{"formula": "(10-10) BaZnSn surface", "sg": "P6₃/mmc, hexagonal", "case": "outermost layer Zn (out of ZnSn), subsurface Sn (out of ZnSn) and 2 Ba", "xc": "r2SCAN", "workfunction [eV]": 3.2}
{"formula": "C15 HfW2", "sg": "Fd-3m", "case": "(110) surface, ending in HfW over W", "xc": "r2SCAN", "workfunction [eV]": 4.1}
{"formula": "Rh2FeSb", "sg": "I4/mmm", "case": "(112) surface, ending in Rh2FeSb over Rh2FeSb", "xc": "r2SCAN", "workfunction [eV]": 4.5}
{"formula": "(0001) BaCuAs surface", "sg": "P6₃/mmc, hexagonal", "case": "outermost layer a half layer of Ba, subsurface CuAs", "xc": "r2SCAN+rVV10", "workfunction [eV]": 1.8}